The etch step (*Si)2(*SiH)SiH + H2O2(g) → (*Si)2SiH(OH) + *SiH(OH) (H2O2 breaking the Si-Si dimer bond) on Si(100)-(2×1), with one H on each dimer atom (1.18 nm² cell) was studied in r2SCAN+rVV10 (remark: other bonds change too), where its ZPE(product) − ZPE(separated reactants) equals 0.05 eV. Within r2SCAN+rVV10, the etch step H(g) → H (on its neighbour Si), with the surface's Ge-Si parted (the first reaction of H• near the Ge-Si dimer bond of (*Si)2(*SiCl)GeCl) on Si0.5Ge0.5(100)-(2×1), with one Cl on each dimer atom (site with one Si atom initially bonded to one Cl (2.04 Å) and three Ge (2.38, 2.39, 2.46 Å), 1.22 nm² surface cell) (remark: its electronic state is in doubt; one random arrangement of the alloy) is found to have a ZPE(product) − ZPE(separated reactants) of 0.21 eV. Within r2SCAN+rVV10, the reaction O-Hf(NMe2)3* + O → O-Hf(NMe2)2(NMeCH2)* + OH (hydrogen abstraction by a radical; following O-H* + Hf(NMe2)4 → O-Hf(NMe2)3* + HNMe2; the grafted Hf is bonded to two O of the surface) on hydroxylated HfO2 (monoclinic) (-111), 2.3 terminal + 2.3 bridging OH/nm^2 (A = 1.31 nm² per surface cell) is found to have a ZPE contribution to the overall reaction energy, with reactants and products both at infinite separation of -0.14 eV. Within r2SCAN+rVV10, the etch step (*O)SiF3 + PF3(g) → *OPF2 + SiF4(g) (PF3 breaking the last Si-O back bond; once the site has reacted with 2 HF) on α-cristobalite SiO2(101) at a single-silanol coverage of 4.9 groups/nm² (simulation cell of 1.63 nm²) is found to have a zero-point vibrational energy (ZPVE) correction to the reaction energy, with reactants and products at infinite separation of 0.00 eV. Within r2SCAN+rVV10, the reaction F* + H* → HF(g) (recombinative desorption) at an atom of a step's edge and the lower terrace's nearest (Si-F and C-H) on 4H-polytype SiC, (000-1) surface with bilayer steps, remaining dangling bonds terminated by H (A = 2.62 nm² per surface cell) (remark: a state with two lone dangling bonds may have a lower, spin-polarized form) is found to have a ZPE(separated products) − ZPE(initial state) of -0.15 eV. Within r2SCAN+rVV10, the reaction SiCl2(g) → SiCl2* (addition to dangling bonds; the Si atom bridges the two sites) at neighbouring atoms of two dimers in one row (bare Ge and bare Ge) on clean Ge(001)-2×1 (2.56 nm² cell) is found to have a ZPE contribution to the overall reaction energy, from the separated reactants to the product of 0.06 eV. Within r2SCAN+rVV10, the reaction O-Hf(C5H5)(NMe2)2* + H2O → O-Hf(C5H5)(NMe2)(OH)* + HNMe2 (co-reactant's ligand exchange; following O-H* + HfCp(NMe2)3 → O-Hf(C5H5)(NMe2)2* + HNMe2; the grafted Hf is bonded to one O and one OH of the surface) on hydroxylated hexagonal La2O3(0001), with 10.0 OH per nm² (1.20 nm² cell) (remark: other bonds change too) is found to have a ZPE contribution to the overall reaction energy, with reactants and products both at infinite separation of 0.07 eV.